{"compound": "NbOCl₂", "space_group": "P2/c, #13", "method": "HSE06", "calculated least direct gap [eV]": 1.96}
{"compound": "GeAs₄Te₅", "space_group": "P3m1, #156", "method": "r²SCAN+rVV10", "net moment [μB per atom]": 0.00}
{"compound": "CsVO₂Se", "space_group": "Cmc2₁, #36", "method": "PBE", "density [g/cm³]": 3.03, "energy above competing phases [meV/atom]": 80, "cohesive energy [eV/atom]": 4.80}
{"compound": "stannite CuZn₂InS₄", "method": "r2SCAN", "remark": "the crystal is unstable", "energy given off on taking up O2 [eV per molecule]": 3.89}